Simulation summary

Al4Se3Po2 (C2/m); PET-MAD-S 1.6 (machine-learned potential); shear modulus (Hill average): 29.60 GPa; Young's modulus (Hill average): 75.38 GPa; Poisson's ratio (Hill average): 0.273; longitudinal speed of sound in a polycrystal: 3.974 km/s; transverse speed of sound in a polycrystal: 2.220 km/s; elastic Debye temperature: 257.1 K
gallium orthoniobate (GaNbO4) (I-4); PBEsol; shear modulus (Hill average): 16.52 GPa; Young's modulus (Hill average): 44.51 GPa; elastic constant C44: 21.69 GPa; transverse speed of sound in a polycrystal: 2.564 km/s
ordered Ga0.75In0.25As0.25Sb0.5P0.25 (Pm); PET-OMAD-S (machine-learned potential); shear modulus (Hill average): 29.09 GPa; Young's modulus (Hill average): 74.23 GPa; Poisson's ratio (Hill average): 0.276; Vickers hardness (empirical estimate): 4.392 GPa; longitudinal speed of sound in a polycrystal: 4.187 km/s; transverse speed of sound in a polycrystal: 2.329 km/s
RbBiSeTe (R3m); MACE-MPA-0 (machine-learned potential); shear modulus (Hill average): 12.87 GPa; Young's modulus (Hill average): 32.35 GPa; elastic constant C11: 47.49 GPa; elastic constant C12: 13.24 GPa; elastic constant C13: 12.04 GPa; elastic constant C33: 33.14 GPa